First-principles data

a vertical heterostructure of one WSe2 monolayer on one polar α-In2Se3-type Ga2Se3 monolayer (2×2/√3×√3 stacking, 30° rotation, mismatch taken up by the polar layer, its dipole and fourfold-coordinated side facing WSe2) was studied in HSE06 on r2SCAN+rVV10 geometries (remark: not checked against measurements), where its calculated energy band gap equals 1.87 eV.